According to PBEsol, Ru<sub>4</sub>CoNiAl<sub>6</sub> (Cmmm, orthorhombic) (-1% biaxial strain in the (001) plane) has a magnetic moment per atom of 0.0 Bohr magnetons per atom.
According to LDA, MnFePtNi (P4mm, tetragonal) has a magnetic moment per atom of 1.7 Bohr magnetons per atom.
According to LAK, CrWN2 (Imm2) has a magnetic moment per atom of 0.5 Bohr magnetons per atom.
According to r²SCAN, VNb<sub>2</sub>TaO<sub>8</sub> (Cmm2, orthorhombic) (-0.5% biaxial strain in the (001) plane) has a magnetic moment per atom of 0.3 Bohr magnetons per atom.
According to PBE, Cr<sub>4</sub>Pt<sub>2</sub>B (Fd-3m, cubic) has a magnetic moment per atom of 0.3 Bohr magnetons per atom.
At the PBE level, Fe<sub>7</sub>Ni (C2/m, monoclinic) (+1.6% uniaxial strain along [100], other dimensions held) shows a magnetic moment per atom of 2.3 Bohr magnetons per atom.
According to r²SCAN, Co<sub>5</sub>Ni<sub>3</sub>SiGe<sub>3</sub> (P3m1, trigonal) (at 12 GPa) has a magnetic moment per atom of 0.3 Bohr magnetons per atom.
At the PBE level, NbMoO<sub>5</sub> (Amm2, orthorhombic) (-1.5% biaxial strain in the (001) plane) (remark: doubtful) shows a magnetic moment per atom of 0.0 Bohr magnetons per atom.
At the PBEsol level, Sr<sub>2</sub>ZrRuO<sub>6</sub> (I4/m, tetragonal) (on the lattice of Sr2HfZrO6) shows a magnetic moment per atom of 0.2 Bohr magnetons per atom.
At the r²SCAN level, MgAu<sub>2</sub>CrF<sub>7</sub> (Imma, orthorhombic) shows a magnetic moment per atom of 0.3 Bohr magnetons per atom.
At the LDA level, V<sub>2</sub>RuFe (P4/mmm, tetragonal) shows a magnetic moment per atom of 0.3 Bohr magnetons per atom.
According to PBEsol, GdIr<sub>3</sub> (Pm-3m, cubic) has a magnetic moment per atom of 1.7 Bohr magnetons per atom.
When unstrained Ni3Mn (Cu3Au type, Pm-3m) is measured, the saturation moment per atom is 1.1 μB (0 K, ordered). According to LAK, L12 Ni<sub>3</sub>Mn (Pm-3m, cubic) (+1% biaxial strain in the (111) plane) has a magnetic moment per atom of 1.4 Bohr magnetons per atom.
According to HSE06, SrFe<sub>2</sub>ZrO<sub>6</sub> (P4/mmm, tetragonal) (at 12 GPa) has a magnetic moment per atom of 0.2 Bohr magnetons per atom.
According to LDA, monoclinic Li<sub>2</sub>MnO<sub>3</sub> (+0.8% uniaxial strain along [010]) has a magnetic moment per atom of 0.0 Bohr magnetons per atom.
According to PBE+U, Ag<sub>3</sub>NiO<sub>3</sub> (P4<sub>2</sub>/mnm, tetragonal) has a magnetic moment per atom of 0.0 Bohr magnetons per atom.